First-principles data

Ca<sub>2</sub>PbI<sub>6</sub> [P-31m, trigonal] / MACE-MPA-0+D3(BJ) (machine-learned potential) (remark: without LO-TO splitting) / highest zone-center phonon 178 cm-1
Hf<sub>2</sub>GeSb [R3m, rhombohedral], Pb dopant on a Sb site (PbSb), 1 of 13 replaced / r2SCAN+SOC (remark: doubtful: it includes the strain energy of another functional's geometry) / substitution energy 1.5 eV
(101)-oriented Ru<sub>2</sub>Al<sub>3</sub> surface [I4/mmm, tetragonal], 9.0 Å thick / r²SCAN / work function 3.9 eV
Ca<sub>3</sub>Zn<sub>2</sub>Ga [P-3m1, trigonal] / r²SCAN / density of states within about 0.4 eV of the Fermi level 0.522 states/eV per atom
Na<sub>2</sub>CrF<sub>4</sub> [P2<sub>1</sub>/c, monoclinic] / r²SCAN / largest spin moment on one atom 3.270 μB
HfZr<sub>4</sub>C<sub>5</sub> [C2/m, monoclinic], neutral C vacancy (VC) (site 1 of 3), supercell size: 30 atoms, reference: pure elements / MACE-MPA-0 (machine-learned potential) / formation energy 0.8 eV
Hf4NiAl [P4/mcc], neutral Hf vacancy, 24-atom cell, from the pure elements / PBEsol / formation energy 2.7 eV
NaCl-type indium(II) telluride, Al dopant on an In site (AlIn), 1 of 16 replaced / MS-PBEl / density of states within about 0.4 eV of the Fermi level 0.431 states/eV per atom
(100)-oriented PbSn<sub>4</sub>S<sub>5</sub> surface [I4, tetragonal], 18.3 Å thick / AM05 (remark: doubtful: it includes the strain energy of another functional's geometry) / surface energy 0.3 J/m2
VWO4 [I41md] / r²SCAN / formation energy -2.4 eV/atom
MgZn<sub>2</sub>NiO<sub>4</sub> [Cmmm, orthorhombic] / r²SCAN / longitudinal speed of sound in a polycrystal 7.226 km/s / transverse speed of sound in a polycrystal 3.950 km/s / elastic Debye temperature 620.1 K
AgPS [Pnma], (100) surface, 17.7 Å film / HSE06 / computed band gap 0.8 eV